With r²SCAN on HSE06 geometries, we obtain for a substitutional indium impurity next to an iron interstitial in Si (charge +1, spin 2, about Cs symmetry, nucleus: Si with 4 Si at 2.35 to 2.40 Å and 1 Fe at 2.74 Å, 2.74 Å from the atom with the most spin, mean of 2 alike) a N↑ − N↓ in the atom's Voronoi cell of 0.024 electrons.